Computed values

## Mn2IrPtSn2 in P-4m2
optB88-vdW results
remark: doubtful: it includes the strain energy of another functional's geometry
energy of mixing ΔE<sub>mix</sub> (reference states: MnPtSn and MnIrSn, both in space group F-43m): 1.241 meV atom⁻¹